Sn₅Pt₄ (P6₃/mmc, #194) by r2SCAN+rVV10 → surface energy of the most stable facet and termination 0.97 J/m², work function of the most stable termination of the lowest-energy surface 4.47 eV
GaFe₈ (I4/mmm, #139) by r2SCAN+rVV10 → surface energy of the most stable facet and termination 2.02 J/m², work function of the most stable termination of the lowest-energy surface 4.69 eV
PtGe₂ (Pnnm, #58) by DFT-r2SCAN → surface energy of the most stable facet and termination 0.82 J/m², work function of the most stable termination of the lowest-energy surface 4.56 eV
CsPdAs (P21/c) by DFT-r2SCAN → surface energy of the most stable facet and termination 0.16 J/m²
In₃Hf₁₀Sb₃ (P6̄2m, #189) by r2SCAN+rVV10 → surface energy of the most stable facet and termination 1.16 J/m², work function of the most stable termination of the lowest-energy surface 4.02 eV
Ni₅S₈ (F4̄3m, #216) by r2SCAN+rVV10 → surface energy of the most stable facet and termination 0.63 J/m²
NbTi₂O₆ (P3̄1m, #162) by DFT-r2SCAN → surface energy of the most stable facet and termination 0.87 J/m²
CuSbTe (C2/m, #12) by r2SCAN+rVV10 → surface energy of the most stable facet and termination 0.18 J/m², work function of the most stable termination of the lowest-energy surface 4.02 eV